A substitutional Tc impurity at the Ga site in gallium mononitride (charge +1, spin 1/2, about Cs symmetry, nucleus: Ga with 4 N at 1.94 to 1.98 Å, 3.26 Å from the atom with the most spin) was studied in DD-PBE0 on HSE06 geometries (remark: the isotropic part lacks core polarization), where its isotropic ⁶⁹Ga hyperfine coupling a equals 49.1 MHz and its axial ⁶⁹Ga hyperfine coupling b (A∥ = a + 2b) equals 4.52 MHz.

The Fe_Ga-F_O complex in β-gallium sesquioxide (charge 0, spin 2, on the O site with 3 Ga at a mean 1.91 Å and the Ga site with 6 O at a mean 2.00 Å, about C1 symmetry, nucleus: Ga with 4 O at 1.82 to 1.87 Å, 3.3 Å from the atom with the most spin) was studied in r2SCAN on HSE06 geometries (remark: the isotropic part lacks core polarization; in a test radical the isotropic part was over 25% off the all-electron value), where its isotropic ⁶⁹Ga hyperfine coupling a equals 9.95 MHz and its axial ⁶⁹Ga hyperfine coupling b (A∥ = a + 2b) equals 0.63 MHz.

Within HSE06, the O_As-Ga_As complex in ZB gallium monoarsenide (charge 0, spin 1/2, about C1 symmetry, nucleus: Ga with 3 As at 2.46 to 2.50 Å and 1 Ga at 2.49 Å, 2.49 Å from the atom with the most spin) (remark: the isotropic part lacks core polarization) is found to have an isotropic ⁶⁹Ga hyperfine coupling a of 296 MHz and an axial ⁶⁹Ga hyperfine coupling b (A∥ = a + 2b) of 24.8 MHz.

Within PBEsol on HSE06 geometries, the H_i-V_Ga complex in zinc-blende gallium monophosphide (No. 216) (charge -1, spin 1/2, about Cs symmetry, nucleus: Ga with 4 P at 2.35 to 2.38 Å, 2.35 Å from the atom with the most spin, mean of 2 alike) (remark: the isotropic part lacks core polarization) is found to have an isotropic ⁶⁹Ga hyperfine coupling a of -20.0 MHz and an axial ⁶⁹Ga hyperfine coupling b (A∥ = a + 2b) of 3.02 MHz.

Within HSE06, the Ga_Zr-C_O complex in monoclinic zirconium(IV) oxide (charge 0, spin 1/2, on the O site with 3 Zr at a mean 2.09 Å, about C1 symmetry, nucleus: Ga with 3 O at 1.86 to 1.99 Å and 1 C at 1.92 Å, part of the defect, 1.92 Å from the atom with the most spin) (remark: this charge is never the stable one; the isotropic part lacks core polarization) is found to have an isotropic ⁶⁹Ga hyperfine coupling a of -145 MHz and an axial ⁶⁹Ga hyperfine coupling b (A∥ = a + 2b) of 6.12 MHz.

Within PBEsol on HSE06 geometries, the K_i-Ga_Si complex in α-quartz silicon(IV) oxide (No. 154) (charge +1, spin 1/2, about C1 symmetry, nucleus: Ga with 4 O at 1.75 to 1.93 Å, part of the defect, 1.93 Å from the atom with the most spin) (remark: HSE06, which gave the structure, may spread the hole too far; the isotropic part lacks core polarization) is found to have an isotropic ⁶⁹Ga hyperfine coupling a of -60.0 MHz and an axial ⁶⁹Ga hyperfine coupling b (A∥ = a + 2b) of -0.78 MHz.

Within HSE06, Au on Ga's site in InGaZnO4 (P2/m) (Ga and Zn ordered in rows, charge -1, spin 1/2, about Cs symmetry, nucleus: Ga with 5 O at 1.91 to 1.97 Å, 3.12 Å from the atom with the most spin) (remark: the isotropic part lacks core polarization) is found to have an isotropic ⁶⁹Ga hyperfine coupling a of -24.0 MHz and an axial ⁶⁹Ga hyperfine coupling b (A∥ = a + 2b) of 0.57 MHz.

Within HSE06, the Ga_Al-Cl_O complex in alpha-aluminum(III) oxide (No. 167) (charge 0, spin 1/2, about C1 symmetry, nucleus: Ga with 3 O at 1.90 to 2.03 Å and 1 Cl at 2.43 Å, part of the defect and with the most spin) (remark: this charge is never the stable one; the isotropic part lacks core polarization) is found to have an isotropic ⁶⁹Ga hyperfine coupling a of 8755 MHz and an axial ⁶⁹Ga hyperfine coupling b (A∥ = a + 2b) of 6.28 MHz.